DFT results

crystal; symmetry; functional; minimum rubidium–oxygen bond distance d_min [Å]; minimum rubidium–bromine bond distance d_min [Å]
Rb7O2Br3; I4/mmm; r2SCAN+rVV10; 2.62; 3.49